Computed values

Q: What does SevenNet-0+D3(BJ) (machine-learned potential) give for the (100) surface plane of GeSiO4 (Pmn21) (4.2 Å slab)?
A: The surface energy is 2.2 J/m2.